Calculated properties

According to r²SCAN, Lomer edge dislocation with an Mg interstitial in Si in Fd-3m, #227 (Burgers vector 1/2⟨110⟩, line along ⟨110⟩, glide plane (001), core structure: 5/7 ring, one defect per 15.4 Å of line) (remark: the crystal between the cell's cores is strongly sheared) has a distance from Mg to its nearest atom (at the core, charge +1) of 2.76 Å, a Löwdin charge of Mg (at the core, charge +1) of 1.43 e, a Hirshfeld moment of Mg (at the core, charge +1) of 0.12 μB, a distance of its best site from the core's centre (charge +1) of 1.2 Å and an excess Voronoi volume of its best site in the clean core (charge +1) of 9.2 %.
According to r²SCAN, Mg substituting for Ga at an a-type threading edge dislocation (TED) in GaN in P63mc, #186 (Burgers vector 1/3⟨11-20⟩, line along [0001], glide plane (1-100), core structure: 5/7 ring, one defect per 10.4 Å of line) has a distance from Mg to its nearest atom (in the bulk, charge -1) of 2.04 Å and a Löwdin charge of Mg (in the bulk, charge -1) of 1.64 e.
At the r²SCAN level, an extra Mg atom in hydrogenated amorphous silicon carbonitride (SiCN:H) with 39% H (charge +2, mean over cells' lowest sites) (remark: this method missed its lab check; the glass is a bond-switching model) shows a distance from Mg to its nearest atom of 2.03 Å.
According to PBEsol, magnesium replacing molybdenum at the pure edge (1/2)⟨111⟩ dislocation in Mo in Im-3m, #229 (Burgers vector 1/2⟨111⟩, line along ⟨112⟩, glide plane (110), one defect per 7.7 Å of line) has a distance from Mg to its nearest atom (in the bulk) of 2.76 Å and a Löwdin charge of Mg (in the bulk) of 1.16 e.